Computed values

- ZnBe3Te4 (#215), V_Te defect: HSE (remark: further charges may be stable) transition level above valence band (+2/0) 1.04 eV, transition level below conduction band (+2/0) 1.67 eV, transition level above valence band (0/-1) 1.81 eV, transition level below conduction band (0/-1) 0.90 eV, transition level above valence band (-1/-2) 2.32 eV, transition level below conduction band (-1/-2) 0.39 eV
- Na4AgF5 (#71), H_i defect: HSE transition level above valence band (+1/-1) 2.43 eV, transition level below conduction band (+1/-1) 1.25 eV